formula & symmetry & system & theory & surface energy [J/m2] \\
\hline
Rb2Cs2OAt2 & I4/mmm & (100) face, d_slab = 14.2 Å & GGA-PBEsol & 0.16 \\